Calculated properties

DFT-PBEsol predicts that CaIn₂SnO₆ in R3̄ (remark: without LO-TO splitting) has a highest-frequency Γ mode without LO–TO splitting of 566 cm-1.
DFT-HSE06 predicts that Eu₃Mg₄Y in P4/mmm (remark: without LO-TO splitting) has a highest-frequency Γ mode without LO–TO splitting of 198 cm-1.
PET-OMat-S (machine-learned potential) gives Zr₂Co₂Cu in C2/c (remark: without LO-TO splitting) a highest-frequency Γ mode without LO–TO splitting of 268 cm-1.
MACE-MPA-0 (machine-learned potential) gives CuSbTe in Pmn2₁ (remark: without LO-TO splitting) a highest-frequency Γ mode without LO–TO splitting of 146 cm-1.